1. Cs4RuO4 (#87), (001) slab, 11.8 Å thick film: r2SCAN+D3(BJ)-ATM (remark: not the ground state) surface energy 0.31 J/m2
2. BaSi2 (#12), (010) slab, 10.4 Å thick film: PBEsol surface energy 0.77 J/m2
3. Mg8Ga (#139), (001) slab, 6.6 Å thick film: MACE-MPA-0 (machine-learned potential) surface energy 0.67 J/m2
4. RbBa2TaO5 (Immm), (100) surface, 8.1 Å film: r2SCAN surface energy 0.66 J/m2
5. Ag2GeSSe2 (#36), (010) slab, 10.7 Å thick film: PBEsol surface energy 0.22 J/m2
6. Y2ZnSn (#11), (100) slab, 11.2 Å thick film: PBEsol surface energy 1.27 J/m2
7. Ti8Zn (#139), (001) slab, 5.9 Å thick film: PBEsol surface energy 1.88 J/m2
8. PdTl2 (I4/mcm), (101) surface, 8.7 Å film: PBEsol surface energy 0.63 J/m2